NO adsorbate on Ru(0001) predosed with 2.9 tmm per square nanometre, 1.02 nm² cell, tmm: trimethylenemethane / r2SCAN+rVV10//rev-vdW-DF2 (remark: the same calculation in rev-vdW-DF2 missed its lab check on clean surfaces) / binding energy to the surface (negative if bound): -2.89 eV / shift in adsorption energy vs. the clean surface (positive if weaker): 0.01 eV
hydroxylated m-HfO$_2$(-111) with 2.3 terminal and 2.3 bridging OH groups per nm², band of the rock of CH3 bonded to In (the lower in wavenumber of 2 such; 2 modes per cell) at the reacting site after the step O-H* + InMe3 → O-InMe2* + CH4, 1.3 nm² cell / GGA-PBEsol (remark: such values missed their lab check in r2SCAN+rVV10; another conformer than in r2SCAN+rVV10; noisy force constants; the product may have lower forms) / intensity-weighted mean harmonic frequency: 659 cm-1
zinc-blende InP [F-43m], interstitial In, in its lowest form at each charge / DD-r2SCAN / relaxation volume at charge +3, Fermi level at the top of the valence band: 33.3 Å³ / ΔV$_{rel}$ (q = +3, E$_F$ = E$_C$): 75.4 Å³ / formation energy shift per percent of tensile biaxial (001) strain, q = +3, at E$_F$ = E$_V$: -134 meV/% / linear coefficient of E$_f$(ε) for uniaxial stress in the [110] direction, ε > 0 in tension, charge state +3, ε$_F$ at the VBM: -67 meV/%
InAl$_3$As$_4$ [P-43m], point defect H$_{i}$, an ordered alloy / DD-RSH-CAM / nearest-neighbour H–As distance, charge state +1: 1.50 Å / nearest-neighbour H–Al distance, charge state -1: 1.83 Å